First-principles data

- In2GeTe [I-42d], (1 1 0) facet, 4.5-Å-thick slab: DFT (LDA) calculated band gap 1.24 eV
- Fe3PtNi2 [P4/mmm], (1 1 0) facet, 5.5-Å-thick slab: DFT-PBEsol work function φ 4.97 eV
- Na5GaGe2 [P21/m], neutral Ga on the Na site (Ga_{Na}) (12-fold site), calculated in a cell of 32 atoms: DFT-r2SCAN average outward relaxation of the first-neighbor shell around the defect -0.152 Å, max. displacement of host atoms 0.452 Å
- Co2Ni2Cu, (10-10)-oriented film, approximately 8 Å thick, indexed in the unit cell of the ordered structure: DFT-r2SCAN work function φ 4.30 eV
- PbSn2Te3 [Immm], (0 1 0) facet, 12.7-Å-thick slab: HISS+SOC E_vac − E_VBM 4.44 eV
- CaAu2Si2 [I4/mmm], (100) surface, 8.6 Å film: r2SCAN+SOC (remark: doubtful: it includes the strain energy of another functional's geometry) surface energy γ 0.97 J/m²
- ZrSiS4 [P2/m]: r2SCAN+D3(BJ) volume per atom 20.5 Å3/atom
- NiPd7B4 [Cm]: MACE-MPA-0 (machine-learned potential) (remark: doubtful: the cell and its end members may not have kept one structure) mixing energy relative to Pd2B and Ni2B in the Pnnm structure 36.16 meV per atom
- Ti2NbIn [Fm-3m]: HSE12s DOS within ~0.4 eV of E_F 0.744 states/eV per atom
- A15 Ti3Ir [Pm-3n], Rh substituting for Ir, 1 in 8: N12 substitutional energy 0.67 eV
- CaFeCoC2 [I-4m2], Ca-site Zr (Zr_{Ca}), 1 of 5 replaced: WC (remark: doubtful: it includes the strain energy of another functional's geometry) substitutional energy 0.51 eV
- Nb4V2Mo3 [P-3m1], (10-10) facet, 7.8-Å-thick slab: PET-OMat-S (machine-learned potential) surface energy γ 2.49 J/m²
- GaB4As5 [Imm2], (1 0 0) facet, 5.2-Å-thick slab: LAK electron affinity (EA) 5.47 eV
- YCrO3 [Pnma], (001) surface, 7.8 Å film: DFT-r2SCAN (remark: not the ground state) largest local magnetic moment (spin contribution) 2.819 Bohr magnetons
- Pb2Sn2SSe3 [P4mm], (110) surface, 14.9 Å film: sX-LDA calculated smallest valence-to-conduction band gap at the same k-point 0.390 eV
- MnRuFeGa [R3m], Zn substituting for Ga, 1 in 8: DFT-PBEsol cell parameter a 4.086 Å, unit-cell edge length c 9.986 Å, mean distance between the dopant and its 8 nearest neighbours 2.508 Å, per-atom volume change ΔV/V_0 -0.147 %